Simulation summary

Q: What does r²SCAN give for the hafnium tantalum molybdenum germanide Hf4TaMo3Ge4 in Pm, no. 6?
A: The heat of formation is -0.63 eV/atom.

Q: What does r²SCAN give for ordered MgS0.2Te0.8 in I-4m2, no. 119?
A: The heat of formation is -1.15 eV/atom.

Q: What does GGA-PBEsol give for Sb1 Se1 Sn2 Te3 in C2, no. 5?
A: The heat of formation is -0.16 eV/atom.

Task: estimate the optB88-vdW result for the cesium copper arsenide Cs2CuAs in Cmcm, no. 63 (remark: doubtful: it includes the strain energy of another functional's geometry).
Answer: heat of formation -0.43 eV/atom

Task: estimate the GGA-PBEsol result for Al4 As2 N1 P1 in Pmm2, no. 25.
Answer: heat of formation -0.54 eV/atom

Task: estimate the SevenNet-l3i5+D3(BJ) (machine-learned potential) result for a sheet of S4 Se2 Sn3 in C2/m, no. 12 (1 layer thick).
Answer: heat of formation -0.40 eV/atom

Task: estimate the HSE result for As2 Ga2 In1 Sb1 in Imm2, no. 44 (remark: doubtful: it includes the strain energy of another functional's geometry).
Answer: heat of formation -0.33 eV/atom

Q: What does r²SCAN+D3(BJ) give for Cl1 F3 O6 Te4 in P1, no. 1?
A: The heat of formation is -1.43 eV/atom.

Task: estimate the HSE result for Li6 O8 Sb1 V1 in P2, no. 3.
Answer: heat of formation -2.15 eV/atom

Q: What does HSE give for RuO2 in C2/m (remark: doubtful: it includes the strain energy of another functional's geometry)?
A: The heat of formation is -0.88 eV/atom.
Experiment gives RuO2 (tetragonal, P42/mnm) a formation enthalpy of -305 kJ/mol, or -1.054 eV/atom (298 K).

Q: What does PET-OMat-S (machine-learned potential) give for TiNbCoSi2 in C2/m?
A: The heat of formation is -0.75 eV/atom.

Q: What does MACE-MPA-0 (machine-learned potential) give for As2 Ga6 P1 Sb3 in Cm, no. 8?
A: The heat of formation is -0.24 eV/atom.

Task: estimate the AM05 result for the cesium barium mercury sulfide Cs2BaHg2S4 in C2/m, no. 12 (remark: doubtful: it includes the strain energy of another functional's geometry).
Answer: heat of formation -0.95 eV/atom

Q: What does PET-OMat-S (machine-learned potential) give for the Sr-Ni-Mg-Zn compound Sr2Ni4MgZn5 in Cmmm, no. 65?
A: The heat of formation is -0.22 eV/atom.

Q: What does GGA-PBEsol give for Ge1 Sb4 Se4 in P-3m1, no. 164 (remark: doubtful: it includes the strain energy of another functional's geometry)?
A: The heat of formation is -0.18 eV/atom.

Q: What does GGA-PBEsol give for the tantalum germanide TaGe in P213, no. 198?
A: The heat of formation is -0.37 eV/atom.